DFT results

crystal  system  method  remark  result
hydroxylated monoclinic ZrO2(-111) surface (4.5 bridging OH/nm²)  surface O atom (bonded to 3 Zr, and to Hf of the adsorbate; 0.9 Å below the adsorbate-free surface's top heavy atom) beside the adsorbed product of the step O-Hf(C5H5)(NMe2)2* + H2O → O-Hf(C5H5)(NMe2)(OH)* + HNMe2 (earlier: HfCp(NMe2)3 binds at O-H and loses NMe2 as HNMe2), coverage = 0.75/nm2  HSE06 ΔSCF on r²SCAN+rVV10 geometries  its lab check passed, but had no case like this; the product may have lower forms  O 1s XPS binding energy referred to the vacuum level of the surface before adsorption and calibrated to a single measured peak 534.71 eV; XPS chemical shift of O 1s from the substrate component 0.07 eV
OH-terminated amorphous SiO2 (4.1 OH nm⁻²)  O atom (in C4H11O3Si; bonded to C and Si) of the adsorbed product of the step O-Si(OEt)3* + H2O → O-Si(OH)(OEt)2* + EtOH (earlier: Si(OEt)4 binds at O-H and loses OEt as EtOH), coverage = 0.69/nm2  PBEsol ΔSCF on r²SCAN+rVV10 geometries  its lab check passed, but had no case like this; one small patch, and a learned potential made the glass; the surface is metastable, as it has a lower form; the product may have lower forms  O 1s XPS binding energy referred to the vacuum level of the surface before adsorption and calibrated to a single measured peak 537.86 eV; XPS chemical shift of O 1s from the substrate component -0.30 eV
hydroxylated monoclinic HfO2(-111) surface (2.3 terminal OH/nm², 2.3 bridging OH/nm²)  surface O atom (bonded to 4 Hf; 2.8 Å below the surface's top heavy atom; one of 6 alike)  r²SCAN ΔSCF on r²SCAN+rVV10 geometries  its lab check passed, but had no case like this  O 1s photoelectron peak position on a vacuum-referenced binding-energy scale calibrated with one experimental line 535.51 eV; XPS chemical shift of O 1s from the substrate component 0.31 eV; initial-state contribution to the O 1s core-level shift relative to the substrate peak 0.17 eV; final-state contribution to the O 1s core-level shift relative to the substrate peak 0.14 eV
bare α-Al2O3(0001)  surface O atom (bonded to 3 Al, and to Zr of the adsorbate; 0.1 Å below the adsorbate-free surface's top heavy atom; one of 3 alike) beside intact adsorbed Zr(NMe2)4, coverage 0.73 per nm²  HSE06 ΔSCF on r²SCAN+rVV10 geometries  its lab check passed, but had no case like this  O 1s XPS binding energy referred to the vacuum level of the surface before adsorption and calibrated to a single measured peak 535.64 eV; XPS chemical shift of O 1s from the substrate component 0.40 eV